{"formula": "Nb3S4", "sg": "P63/m", "case": "N atom occupying a S lattice site (NS) (6-fold site), 1 out of 16", "xc": "r²SCAN", "remark": "doubtful", "energy of substitution [eV]": 1.5}
{"formula": "Y4RuCu2Zn", "sg": "R-3m", "case": "Cd substituting for Cu, 1 in 8", "xc": "PBEsol", "energy of substitution [eV]": -0.2}
{"formula": "AlCo4Mn2Ge", "sg": "R-3m", "case": "Fe atom occupying a Mn lattice site (FeMn), 1 out of 8", "xc": "r²SCAN", "energy of substitution [eV]": -0.1}
{"formula": "NiTi3Ge2Si2", "sg": "Pm", "case": "Ag atom occupying a Ni lattice site (AgNi), 1 out of 4", "xc": "r²SCAN", "energy of substitution [eV]": 1.5}
{"formula": "Ru4Ca3Ge4", "sg": "I-43m", "case": "Ga atom occupying a Ge lattice site (GaGe), 1 out of 12", "xc": "BEEF-vdW", "remark": "doubtful: it includes the strain energy of another functional's geometry", "energy of substitution [eV]": 0.5}
{"formula": "m-NbLaO4", "case": "Cd atom occupying a Nb lattice site (CdNb), 1 out of 4", "xc": "r²SCAN", "remark": "doubtful: it includes the strain energy of another functional's geometry", "energy of substitution [eV]": 12.4}
{"formula": "wadsleyite (Mg2SiO4)", "sg": "Imma", "case": "Ga substituting for Si, 1 in 4", "xc": "r2SCAN-L", "remark": "doubtful: it includes the strain energy of another functional's geometry", "energy of substitution [eV]": 4.7}
{"formula": "Pd3PtCa2Si4", "sg": "C222", "case": "Bi atom occupying a Si lattice site (BiSi) (site 3 of 3), 1 out of 12", "xc": "SOGGA", "remark": "doubtful: it includes the strain energy of another functional's geometry", "energy of substitution [eV]": 1.3}
{"formula": "InTlK2O4", "sg": "P2/m", "case": "Ga atom occupying an In lattice site (GaIn), 1 out of 4", "xc": "r2SCAN+rVV10", "energy of substitution [eV]": 0.1}
{"formula": "ZnTi3CN", "sg": "P-3m1", "case": "Se atom occupying a C lattice site (SeC), 1 out of 8", "xc": "GAM", "remark": "doubtful: it includes the strain energy of another functional's geometry", "energy of substitution [eV]": 2.2}
{"formula": "Y2PdAu3Al4", "sg": "P-4m2", "case": "Fe substituting for Pd, 1 in 4", "xc": "HSE06", "remark": "doubtful: it includes the strain energy of another functional's geometry", "energy of substitution [eV]": 1.9}
{"formula": "SnIrSe", "sg": "P21/c", "case": "As atom occupying a Sn lattice site (AsSn), 1 out of 12", "xc": "r²SCAN", "energy of substitution [eV]": 0.6}
{"formula": "TiHf3Pb4O12", "sg": "Pm", "case": "Sb atom occupying a Pb lattice site (SbPb) (site 3 of 3), 1 out of 8", "xc": "r²SCAN", "energy of substitution [eV]": 1.9}
{"formula": "ordered Cd0.75Hg0.25Te", "sg": "I-42m", "case": "Se atom occupying a Te lattice site (SeTe), 1 out of 16", "xc": "MACE-MPA-0 (machine-learned potential)", "energy of substitution [eV]": -0.2}
{"formula": "perovskite FeKF3", "case": "Ba atom occupying a K lattice site (BaK), 1 out of 8", "xc": "r²SCAN", "remark": "doubtful: the cells may be in different spin or electronic states, so their differences needn't come from the stated change", "energy of substitution [eV]": -2.5}
{"formula": "Rb2CdFCl3", "sg": "Immm", "case": "Na substituting for Rb, 1 in 10", "xc": "PBEsol", "energy of substitution [eV]": 0.7}
{"formula": "NiCaBa3", "sg": "R-3m", "case": "Fe atom occupying a Ni lattice site (FeNi), 1 out of 7", "xc": "PET-OMat-S (machine-learned potential)", "energy of substitution [eV]": 1.8}
{"formula": "Ni6SiSb", "sg": "P4/mmm", "case": "Ge atom occupying a Sb lattice site (GeSb), 1 out of 4", "xc": "HSE06", "energy of substitution [eV]": -0.5}
{"formula": "InPS2Se2", "sg": "P1", "case": "Zn atom occupying an In lattice site (ZnIn), 1 out of 6", "xc": "HSE06", "remark": "doubtful: it includes the strain energy of another functional's geometry", "energy of substitution [eV]": 1.3}
{"formula": "tetragonal GeO2", "case": "Ta atom occupying a Ge lattice site (TaGe), 1 out of 16", "xc": "SevenNet-0 (machine-learned potential)", "energy of substitution [eV]": -3.3}
{"formula": "2H-NbS2", "sg": "P63/mmc", "case": "Se atom occupying a S lattice site (SeS), 1 out of 16", "xc": "rVV10", "energy of substitution [eV]": 0.5}
{"formula": "Cu2InGaTe4", "sg": "I-42m", "case": "Si substituting for Ga, 1 in 4", "xc": "SOGGA", "remark": "doubtful: it includes the strain energy of another functional's geometry", "energy of substitution [eV]": 1.3}
{"formula": "GaNi4Sc2Ge3", "sg": "P-4m2", "case": "Sn atom occupying a Ga lattice site (SnGa), 1 out of 4", "xc": "rev-vdW-DF2", "remark": "doubtful: it includes the strain energy of another functional's geometry", "energy of substitution [eV]": 1.2}
{"formula": "Ga2RhRu", "sg": "P4/mmm", "case": "Ag atom occupying a Rh lattice site (AgRh), 1 out of 8", "xc": "r²SCAN", "energy of substitution [eV]": 1.6}